Compound & Case & Method & Remark & Result \\
\hline
α-cristobalite SiO2(101) with 4.9 single silanols per nm² & Ga atom (in C2H6GaN; bonded to N, and to 2 O of the surface) of the adsorbed product of the step O-Ga(NMe2)2* + H → O-Ga(NMe2)* + HNMe2 (earlier: Ga(NMe2)3 monomer binds at O-H and loses NMe2 as HNMe2), coverage 0.61 per nm² & r2SCAN ΔSCF on r2SCAN+rVV10 geometries & not checked against measurements; the product may have lower forms; about the mean of a spin-split line & core-level Ga 2p3/2 binding-energy shift (relative to Ga bonded to 3 N in gaseous Ga(NMe2)3) 0.75 eV; initial-state part of the Ga 2p3/2 shift (relative to Ga bonded to 3 N in gaseous Ga(NMe2)3) 1.23 eV; final-state (screening) part of the Ga 2p3/2 shift (relative to Ga bonded to 3 N in gaseous Ga(NMe2)3) -0.48 eV \\
β-Ga$_{2}$O$_{3}$ (010) surface without adsorbates & surface Ga atom (bonded to 3 O, and to O of the adsorbate; 0.1 Å below the adsorbate-free surface's top heavy atom) beside intact adsorbed EtOH, adsorption density 0.73 nm⁻² & r2SCAN ΔSCF on r2SCAN+rVV10 geometries & its lab check passed, but had no case like this; the surface is metastable, as it has a lower form & Ga 2p3/2 relative binding energy (substrate line set to zero) -0.16 eV; initial-state component of the Ga 2p3/2 binding energy shift with respect to the substrate line -0.23 eV; Ga 2p3/2 final-state shift vs. the substrate line 0.07 eV \\
clean (10$\bar{1}$0)-oriented GaN surface & surface Ga atom (bonded to 4 N, and to Al of the adsorbate; 1.1 Å below the adsorbate-free surface's top heavy atom) beside reacted AlEt3 (split into C2H5Al (on Ga and N) and 2 × C2H5 (on Ga)), adsorption density 1.01 nm⁻² & PBEsol ΔSCF on r2SCAN+rVV10 geometries & its lab check passed, but had no case like this; other products may be lower & Ga 2p3/2 relative binding energy (substrate line set to zero) 0.19 eV \\
bare GaAs(110) & surface Ga atom (bonded to 3 As, and to Si of the adsorbate; 0.2 Å below the adsorbate-free surface's top heavy atom) beside the adsorbed product of the step Si2Cl6 → SiCl3* + SiCl3* (SiCl3 = trichlorosilyl), coverage 0.74 per nm² & HSE06 ΔSCF on r2SCAN+rVV10 geometries & its lab check passed, but had no case like this; the product may have lower forms & Ga 2p3/2 relative binding energy (substrate line set to zero) 0.05 eV \\